With DD-RSH-CAM, we obtain for a Co atom occupying a Hf lattice site in HfO2 in P42/nmc (remark: this method missed its lab check on levels) a zero phonon line (electron capture at charge -1) of 4.68 eV, a relaxation energy (electron capture at charge -1) of 1.43 eV, a mean phonon energy (electron capture at charge -1) of 67 meV, a lower bound on the Huang Rhys factor (electron capture at charge -1) of 21.3, a classical barrier to nonradiative capture (electron capture at charge -1) of 1.86 eV and an emission peak if radiative (electron capture at charge -1) of 3.26 eV.
Calculations on an ordinary Si-O bond near the interface of Si4O5N2 with Si(001) (1.4 Å into the amorphous Si4O5N2 from interface 1, total charge 0, reaction: among the atoms of Si-O + H2, a step that breaks H-H and forms Si-H and O-H) with RPBE (remark: one path at one site in one model; a more direct path may be much lower; not checked against measurements) yield a forward barrier of 2.85 eV.
With r²SCAN+rVV10//rev-vdW-DF2, we obtain for the reaction Ru(Me-amd)2(CO)2* → Ru(CH3NC(CH3)NCH2)(Me-amd)(CO)2* + H* on Ru(10-15) precovered with 5.9 Al per nm² (1.69 nm² cell, Me-amd: N,N'-dimethylacetamidinate) (remark: the same calculation in rev-vdW-DF2 missed its lab check on clean surfaces' barriers; it binds differently on the clean surface) an energy of the transition state less that on the clean surface, both relative to the gas of 1.77 eV.
Calculations on an H atom (neighbours Ga at 1.58 Å (which has 3 O); nearest O at 2.70 and 2.71 Å) at an O vacancy holding one H (charge 0; as H on metal; the missing O was bonded to 2 Ga and 1 Zn; nearest metals Ga at 1.7 Å, Ga at 2.0 Å, Zn at 2.1 Å, Zn at 2.5 Å and Zn at 3.4 Å) in amorphous oxide of Ga and Zn in the atomic ratio 1:2 with LAK on r²SCAN geometries (remark: not checked against measurements; a learned potential made the glass; this form is never the stable one in HSE06) yield an isotropic ¹H hyperfine coupling of 73.9 MHz, a principal ¹H hyperfine value (smallest in size) of 66.6 MHz, a principal ¹H hyperfine value (middle in size) of 67.9 MHz and a principal ¹H hyperfine value (largest in size) of 87.1 MHz.
With DFT (r2SCAN), we obtain for the recoil ejection of Nb from the surface of bare (100)-oriented NbN surface (PKA: Nb with 5 Nb–N bonds to the surface, depth from topmost atom: 0.35 Å, direction: outward normal, cell: 0.78 nm², temperature: 0 K) a mean length of its Nb-N bonds to the surface (before the kick) of 2.21 Å, a Bader charge of the kicked Nb (before the kick) of 1.71 e and a mean Bader charge of the N bonded to it (before the kick) of -1.67 e.
Calculations on an O atom (in C2H3O; bonded to C, and to 3 Ti of the surface) of reacted acetic acid (split into C2H3O (on Ti) and OH (on Ti)) on pristine titanium (0001) substrate (adsorption density 0.84 nm⁻²) with RPBE ΔSCF on r²SCAN+rVV10 geometries (remark: not checked against measurements; other products may be lower) yield a core-level O 1s binding-energy shift (relative to O bonded to C in gaseous AcOH, after adding the adsorbate-free surface's work function) of -1.60 eV.
With HSE06 (partly with r²SCAN force constants) + T-matrix and Boltzmann transport, we obtain for a Si atom occupying a N lattice site in GaN (1 × 10²⁰ cm⁻³ neutral defects, each with 1 unpaired spin) (remark: the same calculation in r2SCAN missed its lab check; leaves out scattering by the defect's spin or reorientation; the change in the bonds probably reaches beyond the atoms calculated; from a small supercell, whose images affect the defect strongly) a lattice thermal conductivity at 300 K (perpendicular to c) of 70.8 W/(m K) and a lattice thermal conductivity at 300 K (along c) of 80.0 W/(m K).
Calculations on an O atom (bonded to 3 In; 2.73 Å from the defect) at interstitial H (charge -1; as a hydroxyl; nearest metals In at 2.4 Å, In at 2.5 Å, In at 2.7 Å, In at 2.9 Å and In at 2.9 Å) in In2O3 in the amorphous state with DFT (r2SCAN) (remark: not checked against measurements; a learned potential made the glass; it may ionize in a larger cell; metals trap two of the electrons, and in HSE06 such forms are almost never as stable as charge +1; includes a lasting rearrangement of the glass; without the cell's charged background, about 0.2 eV higher per unit of positive charge; with the core hole its sign may differ) yield an initial-state O 1s binding-energy shift (relative to its element's mean in the defect-free film) of -0.46 eV and an initial-state O 1s binding-energy shift (relative to the same atom without the defect) of -0.36 eV.
With ωB97M-V//r²SCAN+rVV10, we obtain for the reaction Zn* + 2 F* + 2 NMe3(g) → Zn vacancy + ZnF2(NMe3)2(g) at a top Zn atom (originally bonded to 5 F) on ZnF2(110) (1.65 nm² surface cell) (remark: not checked against measurements) an overall reaction energy per atom removed of 1.73 eV.
Calculations on the antipolar Pbca phase of Hf0.5Zr0.5O2 with Mg and W substituted on 3.12% and 3.12% of the cation sites, respectively (σ = 0, single SQS configuration, Hf15Zr15MgWO64) with r²SCAN+rVV10 yield a volume per cation site of 33.09 Å³.
Calculations on interstitial C near the interface of amorphous HfO2 on amorphous In3GaZn2O8 (0.9 Å into the amorphous In3GaZn2O8 from interface 2, bonded to 3 O at charge +4, bonded to 1 In + 2 O at charge +2) with HISS (remark: one site in one model; one charge is only metastable; includes a wider rearrangement of the stack; not converged with the cell's size; its depth differs with its charge; the same calculation in HSE06 missed its lab check) yield a transition level above valence band of amorphous In3GaZn2O8 (+4/+3) of 4.89 eV.
With hybrid DFT (HSE06), we obtain for a defect pair of the F interstitial and a C atom occupying a Si lattice site in alpha-quartz SiO2 (total spin moment of 1 μB in the -2 charge state and 0 μB in the -3 charge state) (remark: it has rearranged away from the named sites; the pair isn't bound at some charges; an unsure charge correction; the carrier changes its orbital on the way; one vibration describes it poorly; from an extrapolated curve; such barriers missed their lab check, and real ones can be far lower) a Marcus capture barrier (electron capture at charge -2) of 0.51 eV and a Marcus capture barrier (hole capture at charge -3) of 1.08 eV.
With PBEsol ΔSCF on r²SCAN+rVV10 geometries, we obtain for a C atom (in CHO2; bonded to H and 2 O) of reacted HCOOH (split into CHO2 (on Ti) and H (on O)) on pristine (110) facet of rutile-type TiO2 (adsorption density 0.87 nm⁻²) (remark: other products may be lower; less sure, as electrons probably drifted into a level that the hole pulls down) a core-level C 1s binding energy (from the vacuum level of the adsorbate-free surface, calibrated to one measured line) of 294.23 eV.
Calculations on P substituting for Sc at the coincidence interface of Al3Sc(111) with N-terminated wurtzite AlN(000-1) (substituting at the most open Sc lattice site, areal density one solute per 1.16 nm², 4:13 cell matching, rotation angle 13.9°, AlN in-plane strains of 3.2% and 3.2%) with DFT (r2SCAN) (remark: not checked against measurements; an idealized interface, with no sites tried inside the AlN) yield a segregation energy from a substitutional site in bulk Al3Sc (negative if bound) of -0.95 eV.
With DFT (r2SCAN), we obtain for α-Ga2O3 (R-3c) with Nb/(Nb+Ga) = 6.25% (2.6×10²¹ cm⁻³) (without spin-orbit coupling, periodic arrangement of neutral dopant atoms, undoped bulk r2SCAN cell dimensions) (remark: not checked against measurements; dopant states pin the Fermi level, so the carrier count is an estimate) a mean energy of the second-lowest minority-spin Nb d level in the conduction band (above the valence band edge) of 6.33 eV, a bottom of the second-lowest minority-spin Nb d level in the conduction band (above the valence band edge) of 6.11 eV, a top of the second-lowest minority-spin Nb d level in the conduction band (above the valence band edge) of 6.69 eV, a filling of the second-lowest minority-spin Nb d level in the conduction band of 0.0 % and a share on Nb of the second-lowest minority-spin Nb d level in the conduction band of 64 %.
With HSE06-D3(BJ) on r²SCAN+rVV10 geometries, we obtain for a bilayer of MoSiGeN4 (N-Ge-N-Mo-N-Si-N from the bottom) on WSi2N4 in AbBcBbA BcCaCcB stacking (site order bottom to top, uppercase = anion, coherently strained layers) (remark: not checked against measurements) an electrostatic potential step (vacuum above minus below) of 719.7 mV.
Calculations on Zr substituting for one Rh atom at a depth of 5.2 Å in Rh(110) with rev-vdW-DF2 yield a height of Zr above the clean surface's top atoms of -5.24 Å, a displacement of Zr from the lattice site of 0.01 Å, a distance from Zr to the nearest Rh of 2.68 Å, a Bader charge of Zr of 1.57 e and a largest displacement of a host atom of 0.11 Å.
With ωB97X-D3(BJ), we obtain for the transition state of the gas-phase protolysis WHF5 + H2 → WH2F4 + HF (singlet path) a H-F distance (forming bond) of 1.19 Å and a H-F Mayer bond order (forming bond) of 0.40.
With r²SCAN on HSE06 geometries, we obtain for a Mn atom occupying a Hf lattice site in HfZrO4 in Pc (polar orthorhombic phase, Hf and Zr in alternate (001) planes, charge -1, spin 2, about C1 symmetry, nucleus: Zr with 7 O at 2.04 to 2.25 Å, 3.37 Å from the atom with the most spin) a net spin on the atom (in its Voronoi cell) of 0.003 electrons.
With r²SCAN+rVV10, we obtain for the reaction Al-O + NH3 → Al-NH2 + H-O of one molecule with one Al-O bond in amorphous LaAlO3 (at one 1.78 Å bond picked for a low transition state and for a low product, with the attacked Al bonded to 4 O, and the leaving O to 3 Al and 1 La at angles of 91°, 92° and 175° to the bond) (remark: a learned potential made the glass; other bonds change too) a zero-point correction to the transition-state energy (relative to the free gas and the empty glass) of 0.02 eV and a zero-point correction to the reaction energy (from the free gas and the empty glass) of 0.10 eV.
Calculations on a tungsten vacancy close to the a-HfO2/ML-WSe2 interface (3.2 Å into the monolayer WSe2 from interface 1, at a site bonded to 6 Se, Fermi level at the VBM of monolayer WSe2, against bcc W) with r²SCAN+rVV10 (remark: one site in one model; the defect moves or rebonds away from this site; not checked against measurements) yield a formation energy (charge +2) of 4.51 eV.
With DFT (r2SCAN), we obtain for an O vacancy near the interface of orthorhombic HfO2(100) on amorphous SiO2 (distance into orthorhombic HfO2 from interface 2: 3.0 Å, site with 4 Hf bonds) (remark: one site in one model; the same calculation in HSE06 missed its lab check) a transition level above valence band of orthorhombic HfO2 (0/-2) of 4.39 eV.
Calculations on a Ga atom occupying a Sn lattice site in rutile SnO2 (total spin moment of 1 μB in the 0 charge state and 0 μB in the -1 charge state) with DFT (r2SCAN) yield a mass-weighted displacement ΔQ between the charge states (0/-1) of 0.54 amu^½ Å and a largest displacement of an atom between the charge states (0/-1) of 0.01 Å.
Calculations on a Si dangling bond bonded to two O atoms and one Si atom near the interface between SiO2 and Si(110) (1.4 Å into the amorphous SiO2 from interface 1, total charge 0, reaction: among the atoms of Si• + H2S, a step that breaks S-H and forms Si-H) with LC-ωPBE + transition-state theory with a kT/h prefactor (remark: one path at one site in one model; a more direct path may be much lower; the reactants have a lower arrangement; not checked against measurements) yield a log10 of the zero-point-corrected forward rate per second (at 125 °C) of 10.1 and a log10 of the zero-point-corrected forward rate per second (at 400 °C) of 11.5.
Calculations on a C atom (in C5H7O2; bonded to O and 2 C, and to C of the surface) of reacted acetylacetone (enol) (split into C5H7O2 (on C) and H (on C)) on clean, symmetrically dimerized (2×1) diamond(100) surface (adsorption density 0.99 nm⁻²) with PBEsol ΔSCF on r²SCAN+rVV10 geometries (remark: not checked against measurements; other products may be lower) yield a core-level C 1s binding-energy shift (relative to C bonded to O and 2 C in gaseous Hacac, 1.31, 1.38 and 1.49 Å from its heavy neighbours) of -0.88 eV.
Calculations on interstitial H near the interface of SiO2 on Ge(001) (7.2 Å into the Ge from interface 2, bonded to 2 Ge at charge +1, bonded to 1 Ge at charge -1) with TASK (remark: one site in one model; shallow levels aren't counted) yield a stable charge with the Fermi level at the VBM of Ge of 1 e and a stable charge with the Fermi level at the CBM of Ge of -1 e.
Calculations on a freestanding 0.44 nm (101) film of Al3Zr in I4/mmm (D0_23 structure, 9-layer slab, both surfaces Al-terminated, cut plane 0.49 Å above the next Al layer, T = 300 K, current along [010]) with PBEsol on rescaled r²SCAN geometries (remark: not checked against measurements; the relaxation wasn't fully converged; functionals differ widely on its moments) yield a ballistic conductance per width (Fermi level shifted by -0.2 eV) of 3.49 G₀/nm, a ballistic conductance per width (Fermi level shifted by -0.1 eV) of 3.07 G₀/nm, a ballistic conductance per width (Fermi level shifted by +0.1 eV) of 3.76 G₀/nm and a ballistic conductance per width (Fermi level shifted by +0.2 eV) of 4.45 G₀/nm.
Calculations on the gas-phase reaction CoCp(CO)2 + SiH(OSiH3)3 → CoH(CO)2 + Si(OSiH3)3(cyclo[CHCHCHCHCH]) (second reactant: a molecular model of a hydride; surface modeled: silica) with transition-state theory with Eckart tunneling on ωB97M-V//ωB97X-D3(BJ) (remark: not checked against measurements; needs a change of spin, so may be far slower; another path, which needs no crossing of spins, may set the rate) yield a log10 of the reaction probability per collision (100 °C, triplet path, high-pressure limit) of -23.8, a log10 of the reaction probability per collision (200 °C, triplet path, high-pressure limit) of -20.0, a log10 of the reaction probability per collision (300 °C, triplet path, high-pressure limit) of -17.5 and a log10 of the reaction probability per collision (400 °C, triplet path, high-pressure limit) of -15.8.
Calculations on the reaction Si3H8* → SiH3SiH2SiH2* + H* on Si-terminated TaSi2(10-12) precovered with 9.2 Cl per nm² (1.53 nm² cell) with harmonic transition-state theory on rev-vdW-DF2 (remark: this method missed its lab check on clean surfaces' barriers; the layer has a lower arrangement that the search missed; the surface itself rearranges; the layer rearranges into a higher form than its reference, and a lower one may exist; may include a further rebuilding of the surface; the layer is metastable; getting through the layer probably has a higher barrier) yield a log10 of the reaction probability per collision from the gas (300 °C, if the layer doesn't block it) of -10.5.
Calculations on a C atom (bonded to O and Ru, and to 2 W of the surface) of intact adsorbed RuCpEt(CO)2 on pristine tungsten (110) substrate (adsorption density 0.88 nm⁻²) with r²SCAN on r²SCAN+rVV10 geometries yield a Bader charge of C (ground state) of 0.09 e, a Bader charge of C (with the core hole, counting its charge) of -0.54 e and an adsorbate's gain of Bader electrons with the core hole (which overstates the charge transfer) of 1.05.
Calculations on a surface Ir atom (bonded to 9 Ir, and to O of the adsorbate; 0.1 Å above the adsorbate-free surface's top heavy atom) beside the adsorbed product of the step AlMe2(OiPr) → AlMe(OiPr)* + Me* on pristine iridium (111) substrate (adsorption density 0.98 nm⁻²) with r²SCAN ΔSCF on r²SCAN+rVV10 geometries (remark: its lab check passed, but had no case like this; the product may have lower forms) yield a core-level Ir 4f7/2 binding energy (from the Fermi level, calibrated to one measured line) of 60.75 eV, a core-level Ir 4f7/2 binding-energy shift (relative to the substrate's own line) of -0.06 eV, an initial-state part of the Ir 4f7/2 shift (relative to the substrate's own line) of -0.10 eV and a final-state (screening) part of the Ir 4f7/2 shift (relative to the substrate's own line) of 0.04 eV.
Calculations on a Zn atom (bonded to 4 O; 3.74 Å from the defect) at an O vacancy (charge 0; the missing O was bonded to 1 Ga and 3 Zn; nearest metals Zn at 1.5 Å, Zn at 1.6 Å, Zn at 1.9 Å, Ga at 1.9 Å and Zn at 3.7 Å) in amorphous Ga-Zn oxide (Ga:Zn = 1:1) with DFT (r2SCAN) (remark: not checked against measurements; a learned potential made the glass; with the core hole its sign may differ) yield an initial-state Zn 1s binding-energy shift (relative to its element's mean in the defect-free film) of -0.22 eV and an initial-state Zn 1s binding-energy shift (relative to the same atom without the defect) of 0.19 eV.